First-principles data

Crystal & Symmetry & System & Theory & Remark & Result \\
\hline
Ta2Pd & Fmmm & neutral Ta vacancy, 27-atom cell & r²SCAN & - & D(E) averaged from about 0.4 eV below to about 0.4 eV above EF 0.738 states/eV per atom \\
Cd2SSe & Pmmn & (001) surface, 7.8 Å film & HSE06 & - & calculated smallest direct gap 0.772 eV \\
Mg₂Rh₂Al & P4/mbm & (100) face, 9.4 Å film & r²SCAN & - & surface energy γ 1.93 J m-2 \\
Ag₅AuGe₂ & Amm2 & - & PET-MAD-S 1.6 (machine-learned potential) & - & bulk modulus 97 GPa \\
Hf₂CrB₆ & P6/mmm & - & PBEsol & - & bulk modulus 254 GPa \\
Pd₂Pt₆Si & Immm & - & PBEsol & doubtful: the cell and its end members may not have kept one structure & enthalpy of mixing ΔH_mix from the I4/mmm end members Pd₈Si and Pt₈Si 2.895 meV atom⁻¹ \\
La₂InGa & Fm-3m & (110) face, 10.8 Å film & HSE12 & doubtful: it includes the strain energy of another functional's geometry & surface energy γ 0.88 J m-2 \\
matlockite-type BaFI & - & (100) face, 11.5 Å film & HSE06@PBE & - & electron affinity 1.26 eV \\
CoAgAl2 & P-3m1 & (10-10) surface, 9.8 Å film & r²SCAN & - & surface energy γ 1.00 J m-2 \\
Sr5CaZn4 & P4/mmm & (101) surface, 11.3 Å film & rev-vdW-DF2 & - & D(E) averaged from about 0.2 eV below to about 0.2 eV above EF 0.878 states/eV per atom \\
UCuGa & P63/mmc & (11-20) surface, 9.1 Å film & r²SCAN & - & net spin moment 1.06 Bohr magnetons per atom \\
In₂Ga₆As₅Sb₃ & P3m1 & selenium atom occupying an antimony lattice site (next to 1 Ga and 3 In), 1 in 9 & vdW-DF-C09 & doubtful: it includes the strain energy of another functional's geometry & substitution energy E_sub -0.80 eV \\
Mg₃Zn₄Se₇ & R3m & bismuth atom occupying a selenium lattice site (site 7 of 7), 1 in 21 & HSE06 & - & a 4.116 Å; lattice parameter c 71.50 Å; ⟨dNN⟩ (dopant site, 4-fold coordination) 2.815 Å; change in cell volume per atom 1.660 % \\
VPt₂Se₄Te₂ & C2/m & sulfur atom occupying a tellurium lattice site, 1 in 6 & r²SCAN & - & D(E) averaged from about 0.4 eV below to about 0.4 eV above EF 0.334 states/eV per atom; spin polarisation near the Fermi level 44.06 %; net μ_spin per cell 3.727 Bohr magnetons; largest on-site spin moment 1.730 Bohr magnetons \\
Ti₄Ru₅Al & P4/mmm & (101) face, 11.9 Å film & vdW-DF3-opt1 & - & workfunction 3.84 eV \\
Bi4As2S3 & P-3m1 & neutral S vacancy (3-fold site), 36-atom cell, from the pure elements & optB88-vdW & - & energy of formation 1.52 eV \\
rutile (TiO₂) & - & strontium atom occupying a titanium lattice site, 1 in 16 & r²SCAN & - & a 4.649 Å; lattice parameter c 3.010 Å; ⟨dNN⟩ (dopant site, 6-fold coordination) 2.336 Å; change in cell volume per atom 4.190 % \\
CaMgY₂ & P4/mmm & (110) face, 7.9 Å film & HSE12s & - & workfunction 3.08 eV \\
Mg₆MnGa₂ & P-62m & - & LDA & not the ground state & D(E) averaged from about 0.2 eV below to about 0.2 eV above EF 0.635 states/eV per atom; spin polarisation near the Fermi level -49.66 %; largest on-site spin moment 3.212 Bohr magnetons \\
Ta₂WGe₆ & C222 & bismuth atom occupying a germanium lattice site (next to 5 Ge, 2 Ta and 3 W), 1 in 24 & PBEsol & - & substitution energy E_sub 2.43 eV \\
TaMoS₄ & Pmma & - & HSE06+D3(BJ) & - & bulk modulus 70 GPa \\
Cd₄ZnSeTe₄ & I-4m2 & neutral antisite tellurium on the cadmium sublattice (next to 2 Se and 2 Te), 30-atom cell, from the pure elements & r²SCAN & - & energy of formation 2.91 eV \\
Nb₂Se₃ & - & antimony atom occupying a niobium lattice site (site 1 of 2) in a sheet, 1 in 14 & optB88-vdW & doubtful: the average over energy may be far from the value at the Fermi level itself, and can even change the other way & D(E) averaged from about 0.4 eV below to about 0.4 eV above EF 0.456 states/eV per atom \\
Fe₃Pt₄Ni₂ & C2/m & (100) face, 7.8 Å film & r²SCAN & - & surface energy γ 2.14 J m-2 \\